| crystal | symmetry | system | theory | remark | result |
|---|---|---|---|---|---|
| amorphous oxide of In and Ga in the atomic ratio 1:2 | - | In atom (bonded to 5 O; 3.93 Å from the defect) at an O vacancy (charge +2; the missing O was bonded to 1 In and 2 Ga; nearest metals Ga at 2.1 Å, In at 2.1 Å, Ga at 2.2 Å, Ga at 2.6 Å and Ga at 3.4 Å) | LAK on r²SCAN geometries | such values missed their lab check, which had only other elements; a learned potential made the glass; includes a lasting rearrangement of the glass | quadrupole coupling C_Q of ¹¹⁵In -213 MHz |
| α-quartz SiO2 | - | (Hf(Si) + H(i)) complex, spin state with total moment 0 μB for defect charge +1 and 1 μB for defect charge 0 | DD-r²SCAN | one charge is never the lowest (negative U) | mass-weighted displacement ΔQ between the charge states (+1/0) 4.73 amu^½ Å; largest displacement of an atom between the charge states (+1/0) 0.38 Å |
| In2O3 in the amorphous state | - | In atom (bonded to 5 O; 3.22 Å from the defect) at interstitial H (charge -1; as a hydroxyl; nearest metals In at 2.6 Å, In at 2.6 Å, In at 2.8 Å, In at 2.9 Å and In at 3.0 Å) | r²SCAN | such values missed their lab check, which had only other elements; a learned potential made the glass; it may ionize in a larger cell; metals trap two of the electrons, and in HSE06 such forms are almost never as stable as charge +1; includes a lasting rearrangement of the glass | quadrupole coupling C_Q of ¹¹⁵In 286 MHz; field-gradient asymmetry η 0.26 |
| wurtzite GaN alloyed with La at 16.7% of the cation sites | - | (0001) film, +3% epitaxial strain, one Ga40La8N48 SQS supercell, single-domain state | PBEsol | not checked against measurements | piezoelectric constant e33 1.35 C/m²; piezoelectric constant e31 -0.31 C/m²; piezoelectric constant e15 -0.26 C/m²; piezoelectric constant e31,f of a clamped film -0.78 C/m² |
| gaseous SnCpCl3⁺ | - | doublet, cation of: trichloro(cyclopentadienyl)tin | ωB97X-D3(BJ) | - | shortest Sn-C distance (center to ligand) 2.227 Å; longest Sn-C distance (center to ligand) 3.775 Å; Sn-Cl distance (center to ligand) 2.267 Å; smallest Cl-Sn-Cl angle 113 degrees; largest Cl-Sn-Cl angle 114 degrees; smallest Cl-Sn-Cp angle 81 degrees |
| CH2CH* → CH2C* + H* on Ru/Si-terminated RuSi(110) with the CsCl structure | - | - | r²SCAN+rVV10//rev-vdW-DF2 | the same calculation in rev-vdW-DF2 missed its lab check | activation barrier from the adsorbed reactant 0.30 eV |
| AlCl2 adsorbate on Ir(111) | - | - | rev-vdW-DF2 | - | net Bader charge on the adsorbate 0.78 e; work function change on adsorption (one adsorbate per 1.03 nm²) 0.23 eV; highest harmonic wavenumber of the adsorbate 545 cm-1 |
| Ta3Ru5B2 | No. 127 | r2SCAN-relaxed structure | LAK | - | mean Fermi velocity 5.90 ×10⁵ m/s |
| β-Si3N4 | P63/m | interstitial Si, net spin 1 μB at charge -3 and 0 μB at charge -4, in a metastable form at charge -3 | HSE06 | an unsure charge correction; such values missed their lab check | relaxation energy (charge -3, from the geometry of charge -4) 1.05 eV; Huang Rhys factor (charge -3, from the geometry of charge -4) 20; effective phonon energy (charge -3, along the -3/-4 configuration coordinate) 45 meV; relaxation energy (charge -4, from the geometry of charge -3) 1.00 eV; Huang Rhys factor (charge -4, from the geometry of charge -3) 18; effective phonon energy (charge -4, along the -3/-4 configuration coordinate) 47 meV |
| single gas-phase pair of neutral As and Ag atoms | - | lowest state identified, negative values mean the silver end is negative | scalar-relativistic r²SCAN | - | dipole moment (0.8 Å apart) -1.19 D; dipole moment (0.9 Å apart) 0.50 D; dipole moment (1 Å apart) -0.65 D; dipole moment (1.1 Å apart) -0.05 D; dipole moment (1.2 Å apart) -0.54 D; dipole moment (1.3 Å apart) 0.04 D |
| gas-phase dissociative ionization e⁻ + C3F8 → i-C3F7⁺ + F + 2 e⁻ | - | parent molecule: octafluoropropane | ωB97M-V//ωB97X-D3(BJ) | - | thermochemical threshold energy at 0 K 14.92 eV |
| Al(CH3)3Cl(ads) → Al(CH3)3(ads) + Cl(ads) on the Mo(111) surface | - | - | r²SCAN+rVV10//rev-vdW-DF2 | the same calculation in rev-vdW-DF2 missed its lab check; no saddle, as the path falls straight to the products | energy of the proposed path's top above the adsorbed reactant 0.06 eV |
| gas-phase atomization of SnCl to Sn + Cl | - | - | ωB97M-V//ωB97X-D3(BJ) | not checked against measurements; an atom's spin-orbit lowering may be too small | bond dissociation energy at 0 K 3.88 eV |
| amorphous In-Ga-Zn oxide (In:Ga:Zn = 4:1:1) | - | Zn atom (neighbours O at 1.90, 1.96, 2.03 and 2.16 Å; nearest metal Zn at 3.04 Å; 4.82 Å from the defect) at an O vacancy (charge +1; the missing O was bonded to 2 In and 1 Ga; nearest metals In at 1.5 Å, Ga at 2.6 Å, In at 2.7 Å, Zn at 3.2 Å and In at 4.7 Å) | r²SCAN | not checked against measurements; a learned potential made the glass; the isotropic part lacks core polarization; this form is never the stable one in HSE06 | isotropic ⁶⁷Zn hyperfine coupling 14.1 MHz; principal ⁶⁷Zn hyperfine value (smallest in size) 13.6 MHz; principal ⁶⁷Zn hyperfine value (middle in size) 13.7 MHz; principal ⁶⁷Zn hyperfine value (largest in size) 14.9 MHz |
| gas-phase dissociative ionization e⁻ + MgH(OEt) → Mg(OEt)⁺ + H + 2 e⁻ | - | - | CCSD(T)//ωB97X-D3(BJ) | not checked against measurements | thermochemical threshold energy at 0 K 10.26 eV |
| oxygen-deficient Y-doped rutile TiO2 (2 Ti-site Y and 1 O vacancy in 8 f.u.) | - | most stable configuration found, (110)-oriented film, +2% in-plane biaxial strain, Imm2 symmetry, axes of the ideal rutile cell (a ≤ b) | PBEsol on r²SCAN+rVV10 geometries | not checked against measurements; for one orientation of the dopants | mean Born effective charge of Ti along a 5.22 e; mean Born effective charge of Ti along b 5.22 e; mean Born effective charge of Ti along c 5.97 e; mean Born effective charge of Y along a 4.09 e; mean Born effective charge of Y along b 4.09 e; mean Born effective charge of Y along c 4.69 e |
| O vacancy near the HfO2/SiO2/Si0.75Ge0.25(001) interface (Si0.75Ge0.25 strained to Si) | - | 0.3 Å into the Si0.75Ge0.25 from interface 1, the upper (001) face of Si0.75Ge0.25 against SiO2, total charge 0, reaction: Si-Si + H2O → Si-OH + H-Si | HSE06 | one path at one site in one model; not checked against measurements | energy of the initial state relative to the neutral site alone and H2O in the gas -1.45 eV; energy of the transition state relative to the neutral site alone and H2O in the gas 1.85 eV; energy of the final state relative to the neutral site alone and H2O in the gas 0.16 eV |
| 4H-SiC(0001) that is otherwise covered with H | - | reaction H(g) + CH3* → CH4(g) (abstraction by a radical) at a surface Si atom, H bonded to a neighbouring Si, A = 0.98 nm² per cell | HSE06-D3(BJ)//r²SCAN+rVV10 with a CCSD(T) cluster correction | not checked against measurements | adsorption energy before reaction (negative if bound) -0.02 eV; reaction energy (from the separated reactants to the separated products) -0.72 eV; reaction energy (from the separated reactants to the adsorbed products, before desorption) -0.84 eV; desorption energy of the gaseous product 0.12 eV |
| baddeleyite-type HfO2 | - | Cu(Hf) center | HSE06 | less sure for a partly filled d or f shell; a charge may not be stable; the carriers may be the host's own; the host's gap may be too narrow; this method missed its lab check | transition level above valence band (+3/+2) 0.44 eV; transition level below conduction band (+3/+2) 5.25 eV |
| O vacancy near the amorphous Al2O3/amorphous InGaZn4O7 interface | - | distance to interface 2 = 3.8 Å, in a-InGaZn4O7, nearest neighbors 1 × Ga, 1 × In, 1 × Zn | TASK | one site in one model; shallow levels aren't counted; the defect moves or rebonds away from this site; a nearby site is lower; a lower state of another sort isn't counted; a lower structure may be missing | stable charge with the Fermi level at the VBM of amorphous InGaZn4O7 2 e; stable charge with the Fermi level at the CBM of amorphous InGaZn4O7 0.00 e |
| polar orthorhombic Hf0.5Zr0.5O2 (space group 29) with a cation-site Ce fraction of 9.38% | - | fully relaxed, single Zr15Hf14Ce3O64 SQS | HSE06 | not checked against measurements | mean optical permittivity 4.66 |
| AlMe3 adsorbed on fluorinated wurtzite ZnO(0001), with 5.6 bridging F per nm² | - | molecular adsorbate, areal density 0.92 nm⁻² | ωB97M-V//r²SCAN+rVV10 | not checked against measurements; the slab has an unscreened polarization field; at best metastable, as a reacted form is lower in r2SCAN+rVV10; a bond of the surface opens | adsorption energy (against half a free Al2Me6 molecule) -1.41 eV |
| gas-phase ion-pair formation e⁻ + GeCl3(NMe2) → GeCl2(NMe2)⁺ + Cl⁻ + e⁻ | - | - | B2GP-PLYP-D3(BJ)//ωB97X-D3(BJ) | not checked against measurements | thermochemical threshold energy at 0 K 7.54 eV |
| substrate-free 1L 2H-MoS2 with one Sn adatom | - | - | HSE06 | - | most stable charge with Fermi level in mid gap 1 e; highest stable charge 2 e; lowest stable charge 0.00 e |